Calculated properties

PBEsol ΔSCF on HSE06 geometries predicts that an O atom (bonded to 4 Al at 1.78 to 2.13 Å; 3.1 Å into the amorphous Al2O3 from the interface) in a stack of non-crystalline Al2O3 on (11-20)-oriented ZnO (remark: atoms' shifts narrowly missed their lab check; one small model of the interface; includes this model's interface dipole) has an O 1s binding energy shift relative to the average inside the ZnO layer of -0.02 eV, an O 1s XPS shift (initial-state part, referenced to the average peak position inside the ZnO) of -1.18 eV and a final-state term of ΔE_B(O 1s) relative to the mean line in the ZnO interior of 1.16 eV.
CCSD(T)//ωB97X-D3(BJ) gives the gas-phase ion-pair formation e⁻ + WOCl2 → WOCl⁺ + Cl⁻ + e⁻ (remark: not checked against measurements; some of this molecule's thresholds have a large triples correction; a ground state's spin is unsure) a thermochemical onset at 0 K of 9.58 eV.
GGA-PBEsol predicts that HfO2 (polar orthorhombic, Pca2_1) co-doped with Y on 6.25% and Ce on 3.12% of cation sites, with charge-compensating vacancies on 1.56% of the O sublattice (stress-free, one quasi-random Hf29Y2CeO63 cell, uniform polarization reversal through the tetragonal structure) (remark: the same calculation in r2SCAN+rVV10 missed its lab check; real films switch at far lower fields) has an intrinsic E_c from the steepest slope of the path (forward) of 13.5 MV/cm and a backward intrinsic coercive field (maximum-slope estimate from the switching path) of 10.5 MV/cm.
GGA-PBEsol predicts that magnesium-doped ZrO2 in the polar Pca2_1 phase, Mg on 3.12% of cation sites with compensating V_O on 1.56% of O sites ((111) film at -1% biaxial strain, one quasi-random Zr31MgO63 cell, single domain, axis 1 the long one and 3 along the polarization as counted from fluorite) (remark: not checked against measurements) has an elastic stiffness coefficient c44 (Voigt notation) of 78 GPa, an elastic stiffness coefficient c55 (Voigt notation) of 80 GPa and an elastic stiffness coefficient c66 (Voigt notation) of 114 GPa.
HSE predicts that W_Zr in monoclinic ZrO2 (net spin 2 μB at charge 0 and 3 μB at charge -1) (remark: from an extrapolated curve; such values missed their lab check) has a ΔE_rel at q = -1, initial geometry q = 0 of 1.23 eV and a Huang–Rhys factor on the q = -1 potential energy surface, starting from the q = 0 structure of 42.
r²SCAN+rVV10 gives the reaction Ru(chd)(CO)3 → C9H7O3Ru* + H* (by C-H scission; Ru(chd)(CO)3 = tricarbonyl(1,3-cyclohexadiene)ruthenium) at a full inhibitor layer of trimethoxy(propyl)silane (bound by Si(nPr)(OMe)3 → SiC6H15O3* + ½ H2; 1.9 per nm²) on clean Ru(0001) surface (1.57 nm² cell) (remark: not checked against measurements; an unconfirmed saddle; the inhibitors move aside, over an unknown barrier) a ΔE‡ relative to the separated reactants of 0.81 eV, a surface reaction barrier starting from the adsorbed state of 1.51 eV and an inhibitor-induced shift in transition-state energy (inhibited minus uninhibited surface, each at its best site) of 3.79 eV.
ωB97M-V//r²SCAN+rVV10 predicts that hexafluoroacetylacetone (enol) adsorbed on Si0.5Ge0.5(100)-(2×1), with one H on each dimer atom (coverage 0.82 per nm², reacted: C5H3O2F6 (with H from the surface, on Si)) (remark: not checked against measurements; one random arrangement of the alloy; other products may be lower) has a reactive adsorption energy from the gas (negative if exothermic) of -1.93 eV.
HSE06 + Boltzmann transport with a constant relaxation time gives damiaoite (PtIn2) (r2SCAN structure) (remark: the same calculation in r2SCAN missed its lab check on Hall coefficients for a constant mean free path) an ordinary Hall coefficient R_0 in the weak-field limit at 295 K (negative for electron-like carriers) of 1.27 ×10⁻¹⁰ m³/C.
r²SCAN+rVV10//rev-vdW-DF2 predicts that the reaction Ni(acac)2* → Ni(CH3C(O)CC(CH3)O)(acac)* + H* on Al/Ni-terminated NiAl(110) precovered with 1.8 acac per nm² (1.64 nm² cell, acac: acetylacetonate) (remark: the same calculation in rev-vdW-DF2 missed its lab check on clean surfaces' barriers; it binds differently on the clean surface) has a change in transition-state energy from the clean surface, with both energies relative to the gas of -0.68 eV.
RPBE//r²SCAN+rVV10 gives the ligand transfer F* + SiCl4 → Cl* + SiFCl3, which hands Cl to a top La atom (originally bonded to 9 F; already with 1 Cl in place of as many F) on (0001)-oriented LaF3 surface (1.33 nm² cell) (remark: r2SCAN+rVV10 missed its lab check on barriers; other bonds change too; the barrier may be largely the molecule's release from another site) an E(TS) − E(adsorbed state) of 0.84 eV, a saddle-point energy relative to the separated reactants of 1.21 eV, a reverse reaction barrier with the products still adsorbed of 1.28 eV and a largest cumulative energy rise from any state to a later one on the reaction and desorption pathway of 1.21 eV.
HSE06 on r²SCAN geometries predicts that an O atom (bonded to 4 Zn at 1.89 to 2.10 Å) in amorphous phase of InGaZnO4 (3 K/ps quench) (defect-free, quenched sample 5) (remark: such values missed their lab check; a learned potential made the glass) has a ¹⁷O quadrupolar coupling constant C_Q of -1.69 MHz.
ωB97M-V//r²SCAN+rVV10 gives the reaction Al* + 3 F* + Hacac(g) → Al vacancy + AlF2(acac)(g) + HF(g) at a top Al atom (originally bonded to 2 O and 2 F) on non-crystalline Al2O3 with 7.2 F atoms per square nanometre (1.11 nm² cell) (remark: r2SCAN+rVV10 missed its lab check on which materials etch; one patch of a glass that a learned potential made; the surface is metastable, as it has a lower form) an energy of the overall reaction per atom removed of 1.94 eV.
ωB97M-V/C-PCM//B3LYP-D4 gives hydrolytic Si-O cleavage of Si(OH)3-OB(OH)2 (a cluster representing borosilicate glass) by aqueous acid (H3O⁺) (3 further explicit waters, etchant at 1 mol/L, associative path) (remark: this method missed its lab check; probably too high, as the hydronium must stay beside the bond) a Gibbs free energy barrier at 25 °C (largest rise from the reactants or any preceding minimum) of 83.2 kJ/mol and a log10 of the reaction rate per bond in 1/s from the Eyring equation at 25 °C with 1 M etchant of -1.8.
LAK gives an O vacancy in a stack of orthorhombic Hf0.5Zr0.5O2 between W(001) electrodes with 6.0 more O per nm² (3.9 Å from the electrode's outer plane at interface 2, in the orthorhombic Hf0.5Zr0.5O2, at a site bonded to 2 Hf + 1 Zr, 7.5×10¹³ per cm²) (remark: one site in one model; includes a wider rearrangement of the stack; only its sign was checked against measurements) an electron injection barrier shift (positive = EWF increase) of 0.02 eV.
LAK on r²SCAN geometries predicts that an In atom (bonded to 5 O; 3.31 Å from the defect) at interstitial H (charge -1; as H on metal; nearest metals Zn at 1.8 Å, In at 1.9 Å, Zn at 2.4 Å, In at 3.3 Å and Zn at 3.4 Å) in amorphous oxide with a metal composition of In:Ga:Zn = 2:1:2 (remark: such values missed their lab check, which had only other elements; a learned potential made the glass; usually not the lowest form at this charge) has a ¹¹⁵In C_Q of 359 MHz.
r²SCAN+rVV10//rev-vdW-DF2 gives the reaction NiCp2(g) + 1/2 Si2H6(g) → NiSi(s) + 2 CpH(g) + 1/2 H2(g) (remark: this method missed its lab check, putting depositions too far uphill) an E_elec(products) − E_elec(reactants) of -1.75 eV, a ΔG at 200 °C with each gas at 1 bar of -2.22 eV, a ΔG at 300 °C with each gas at 1 bar of -2.34 eV and a ΔG at 400 °C with each gas at 1 bar of -2.45 eV.